Calculated properties

compound  space group  case  functional  remark  result  expt.
monoclinic Ta4WTiC6  C2/m, No. 12  (010) surface plane, 14.1-Å-thick slab  DFT-PBE  -  vacuum work function 4.04 eV  -
orthorhombic BaSrCuO3  Imm2, No. 44  (010) surface plane, 8.1-Å-thick slab  DFT-PBEsol  -  CBM depth below vacuum 2.74 eV  -
rhombohedral BiP (bismuth phosphide)  R3m, No. 160  (11-20) surface plane, 12.2-Å-thick slab  DFT-PBEsol  -  mean nearest-neighbour (NN) spacing 2.678 Å; distance between the top and bottom atomic planes of the slab 10.16 Å; shortest interatomic distance 2.642 Å  -
orthorhombic HfTiGe2Si2  F222, No. 22  (110) surface plane, 4.4-Å-thick slab  AM05  -  vacuum work function 4.42 eV  -
ferrite (iron)  -  (111) surface plane, 9.0-Å-thick slab  DFT-PBE  -  calculated band gap E_g 0.00 eV  bulk Fe (Im-3m): band gap = 0 eV (a metal, no gap)
cubic Mg3P2 (magnesium phosphide)  Pn-3m, No. 224  -  DFT-HSE06  -  calculated largest eigenvalue gap in the neighborhood of the Fermi level 1.747 eV; calculated electronic gap between occupied and empty levels 1.747 eV  Mg3P2 (Ia-3): band gap = 1.6 eV (approximate value)
spinel nickel cobalt sulfide  -  -  DFT-r2SCAN  -  mean density of states in a window of roughly ±0.4 eV centred on E_F 0.532 states/eV per atom  -
monoclinic ordered Hf0.5Ti0.5O2  P2/c, No. 13  (001) surface plane, 5.1-Å-thick slab  WC  -  valence band maximum below the vacuum level 5.89 eV  -
AuBe5-type ZrNi5  F-43m, No. 216  vanadium-on-Zr substitution, sublattice concentration 1/4  DFT-PBE  -  largest single-site spin moment (m_max) 0.012 μ_B  -
WMoN2  P3m1  neutral Mo vacancy, 36-atom cell  rev-vdW-DF2  -  mean density of states in a window of roughly ±0.4 eV centred on E_F 0.537 states/eV per atom  -
monoclinic ordered Hf0.5Zr0.5S2  C2/m, No. 12  isolated sheet, 1 monolayer  rev-vdW-DF2  -  valence band maximum below the vacuum level 6.54 eV  -
orthorhombic IrMoO5  Amm2, No. 38  (010) surface plane, 9.9-Å-thick slab  DFT-r2SCAN  -  mean density of states in a window of roughly ±0.2 eV centred on E_F 0.297 states/eV per atom  -
orthorhombic CoB (cobalt monoboride)  Pnma, No. 62  (001) surface plane, 3.9-Å-thick slab  MACE-MPA-0 (machine-learned potential)  -  surface energy γ 2.46 J/m2  -
rhombohedral In3Ga2P3As2  R3m, No. 160  (11-20) surface plane, 4.1-Å-thick slab  DFT-PBEsol  -  valence band maximum below the vacuum level 5.35 eV  -
Sn2GeSi3C6  P-62m  -  r2SCAN+rVV10  doubtful: the cell and its end members may not have kept one structure  ΔH_mix relative to GeSiC2 (P-6m2) and SnSiC2 (P-6m2) -29.82 meV per atom  -
MoReS2Te2  Imm2  neutral Te interstitial, 24-atom cell, from the pure elements  MACE-MPA-0 (machine-learned potential)  -  formation enthalpy 3.27 eV  -